TASK gives CdHgZn2Te2Se2 [Cm, #8] a theoretical energy gap of 1.05 eV. PBEsol gives Ti4CN2O [P2/m, #10] an average DOS within approximately ±0.2 eV of the Fermi level of 0.366 states/eV per atom, a shear modulus (VRH average) of 179.8 GPa, a modulus of elasticity (Hill average) of 442.1 GPa, an isotropic Poisson ratio (VRH) of 0.229, a polycrystalline longitudinal sound velocity of 9.736 km s⁻¹ and a vt (polycrystal) of 5.770 km s⁻¹.